{"formula": "the reaction CH3C(CH)CHC(CH)CH3* + O* → CH3C(C)CHC(CH)CH3* + OH* on Ru(10-15)", "xc": "RPBE//rev-vdW-DF2", "barrier height from the separately adsorbed reactants [eV]": 1.15}
{"formula": "reaction MoCp(CO)2(NO)* + H* → Mo(CO)2(NO)* + CpH* on Mo(110)", "xc": "optB88-vdW//rev-vdW-DF2", "remark": "the same calculation in rev-vdW-DF2 missed its lab check; only an estimate, as no saddle converged", "barrier height from the separately adsorbed reactants [eV]": 3.50}
{"formula": "reaction cod* + O* → cyclo[CCH2CH2CHCHCH2CH2CH]* + OH* on Rh(211)", "case": "cod: 1,5-cyclooctadiene", "xc": "optB88-vdW//rev-vdW-DF2", "remark": "the same calculation in rev-vdW-DF2 missed its lab check", "barrier height from the separately adsorbed reactants [eV]": 1.20}